Calculations on Mn2Pd3Al [P2/m] with r2SCAN meta-GGA yield a states at the Fermi level per eV per atom of its element (Mn 3d) of 0.19, a states at the Fermi level per eV per atom of its element (Pd 4d) of 0.19 and a states at the Fermi level per eV per atom of its element (Al 3p) of 0.49.
Calculations on La2Pd3P [Fmmm] with r2SCAN meta-GGA yield a states at the Fermi level per eV per atom of its element (La 5d) of 0.40, a states at the Fermi level per eV per atom of its element (La 4f) of 0.048, a states at the Fermi level per eV per atom of its element (Pd 4d) of 0.14 and a states at the Fermi level per eV per atom of its element (P 3p) of 0.25.
Calculations on CoNi6Sn [P-6m2] with r2SCAN meta-GGA yield a states at the Fermi level per eV per atom of its element (Co 3d) of 1.16, a states at the Fermi level per eV per atom of its element (Ni 3d) of 1.12, a states at the Fermi level per eV per atom of its element (Sn 5s) of 0.035 and a states at the Fermi level per eV per atom of its element (Sn 5p) of 0.26.
With r2SCAN meta-GGA, we obtain for Ti2Nb3Zn3 [Pmmm] a states at the Fermi level per eV per atom of its element (Ti 3d) of 0.99, a states at the Fermi level per eV per atom of its element (Nb 4d) of 0.78 and a states at the Fermi level per eV per atom of its element (Zn 3d) of 0.015.
With r2SCAN meta-GGA, we obtain for Ba5AgAu2 [I4/mcm] a states at the Fermi level per eV per atom of its element (Ba 5d) of 0.93, a states at the Fermi level per eV per atom of its element (Ag 4d) of 0.025 and a states at the Fermi level per eV per atom of its element (Au 5d) of 0.037.
With r2SCAN meta-GGA, we obtain for Mg2PdCuGe2 [Ibam] a states at the Fermi level per eV per atom of its element (Pd 4d) of 0.36, a states at the Fermi level per eV per atom of its element (Cu 3d) of 0.13, a states at the Fermi level per eV per atom of its element (Ge 4s) of 0.039 and a states at the Fermi level per eV per atom of its element (Ge 4p) of 0.66.
Calculations on Ba3Ge2Si [Pnma] with r2SCAN meta-GGA yield a states at the Fermi level per eV per atom of its element (Ba 5d) of 0.35, a states at the Fermi level per eV per atom of its element (Ge 4s) of 0.013, a states at the Fermi level per eV per atom of its element (Ge 4p) of 0.44 and a states at the Fermi level per eV per atom of its element (Si 3p) of 0.24.
Calculations on YbAuCd [Pnma] with r2SCAN meta-GGA yield a states at the Fermi level per eV per atom of its element (Yb 5d) of 0.54, a states at the Fermi level per eV per atom of its element (Yb 4f) of 1.02, a states at the Fermi level per eV per atom of its element (Au 5d) of 0.049 and a states at the Fermi level per eV per atom of its element (Cd 4d) of 0.006.
Calculations on Au3InGaSn [P2_1/m] with r2SCAN meta-GGA yield a states at the Fermi level per eV per atom of its element (Sn 5p) of 0.39.
Calculations on Ba3CrS5 [P6_3/mcm] with r2SCAN meta-GGA yield a states at the Fermi level per eV per atom of its element (Ba 5d) of 0.014, a states at the Fermi level per eV per atom of its element (Cr 3d) of 0.007 and a states at the Fermi level per eV per atom of its element (S 3p) of 0.10.
With r2SCAN meta-GGA, we obtain for Mg2PtZn3 [R-3m] a states at the Fermi level per eV per atom of its element (Pt 5d) of 0.19 and a states at the Fermi level per eV per atom of its element (Zn 3d) of 0.006.
Calculations on La4As2Cl3 [P-3m1] with r²SCAN+rVV10 yield a states at the Fermi level per eV per atom of its element (La 5d) of 0.80, a states at the Fermi level per eV per atom of its element (La 4f) of 0.15, a states at the Fermi level per eV per atom of its element (As 4s) of 0.001, a states at the Fermi level per eV per atom of its element (As 4p) of 0.059 and a states at the Fermi level per eV per atom of its element (Cl 3p) of 0.046.
Calculations on Ni7Ga [P-6m2] with r2SCAN meta-GGA yield a states at the Fermi level per eV per atom of its element (Ni 3d) of 1.39, a states at the Fermi level per eV per atom of its element (Ga 4s) of 0.084 and a states at the Fermi level per eV per atom of its element (Ga 4p) of 0.23.
Calculations on HfV5Mo6 [Immm] with r2SCAN meta-GGA yield a states at the Fermi level per eV per atom of its element (Hf 5d) of 0.65, a states at the Fermi level per eV per atom of its element (V 3d) of 0.73 and a states at the Fermi level per eV per atom of its element (Mo 4d) of 0.67.
With r2SCAN meta-GGA, we obtain for Ti2NbAu [P4/mmm] a states at the Fermi level per eV per atom of its element (Ti 3d) of 1.07, a states at the Fermi level per eV per atom of its element (Nb 4d) of 1.33 and a states at the Fermi level per eV per atom of its element (Au 5d) of 0.22.
Calculations on BaAg2ZnGa [Imm2] with r2SCAN meta-GGA yield a states at the Fermi level per eV per atom of its element (Ba 5d) of 0.60, a states at the Fermi level per eV per atom of its element (Ag 4d) of 0.055, a states at the Fermi level per eV per atom of its element (Zn 3d) of 0.010, a states at the Fermi level per eV per atom of its element (Ga 4s) of 0.040 and a states at the Fermi level per eV per atom of its element (Ga 4p) of 1.08.
Calculations on MgCu2-type GdAl2 with r2SCAN meta-GGA yield a states at the Fermi level per eV per atom of its element (Gd 5d) of 0.57, a states at the Fermi level per eV per atom of its element (Gd 4f) of 0.029 and a states at the Fermi level per eV per atom of its element (Al 3p) of 0.15.
Calculations on NpPt [Cmcm] with r2SCAN meta-GGA yield a states at the Fermi level per eV per atom of its element (Np 6d) of 0.63, a states at the Fermi level per eV per atom of its element (Np 5f) of 0.42 and a states at the Fermi level per eV per atom of its element (Pt 5d) of 0.13.
Calculations on MgAg6Al3 [P2_1/m] with r2SCAN meta-GGA yield a states at the Fermi level per eV per atom of its element (Ag 4d) of 0.038 and a states at the Fermi level per eV per atom of its element (Al 3p) of 0.30.
With r2SCAN meta-GGA, we obtain for GdCoGa2 [Cmmm] a states at the Fermi level per eV per atom of its element (Gd 5d) of 0.58, a states at the Fermi level per eV per atom of its element (Gd 4f) of 0.035, a states at the Fermi level per eV per atom of its element (Co 3d) of 0.84, a states at the Fermi level per eV per atom of its element (Ga 4s) of 0.012 and a states at the Fermi level per eV per atom of its element (Ga 4p) of 0.34.
Calculations on Sn4AsTe7 [P-3m1] with r²SCAN+rVV10 yield a states at the Fermi level per eV per atom of its element (Sn 5s) of 0.22, a states at the Fermi level per eV per atom of its element (Sn 5p) of 0.12, a states at the Fermi level per eV per atom of its element (As 4s) of 0.055, a states at the Fermi level per eV per atom of its element (As 4p) of 0.22, a states at the Fermi level per eV per atom of its element (Te 5s) of 0.012 and a states at the Fermi level per eV per atom of its element (Te 5p) of 0.40.
Calculations on Ni4RhCu4 [I4/mmm] with r2SCAN meta-GGA yield a states at the Fermi level per eV per atom of its element (Ni 3d) of 1.35, a states at the Fermi level per eV per atom of its element (Rh 4d) of 1.61 and a states at the Fermi level per eV per atom of its element (Cu 3d) of 0.22.
Calculations on V12MoSn3 [Pmmm] with r2SCAN meta-GGA yield a states at the Fermi level per eV per atom of its element (V 3d) of 1.21, a states at the Fermi level per eV per atom of its element (Mo 4d) of 0.34, a states at the Fermi level per eV per atom of its element (Sn 5s) of 0.016 and a states at the Fermi level per eV per atom of its element (Sn 5p) of 0.12.
With r2SCAN meta-GGA, we obtain for Y3Mg3IrPt2 [P-62m] a states at the Fermi level per eV per atom of its element (Y 4d) of 0.94, a states at the Fermi level per eV per atom of its element (Ir 5d) of 0.28 and a states at the Fermi level per eV per atom of its element (Pt 5d) of 0.14.